HSE03 run on orthorhombic GeNSc4Sn [Cmcm, No. 63] (remark: doubtful: it includes the strain energy of another functional's geometry) finished: mixing enthalpy with respect to I4/mmm Sc4Sn2N and I4/mmm Sc4Ge2N = 17.32 meV per atom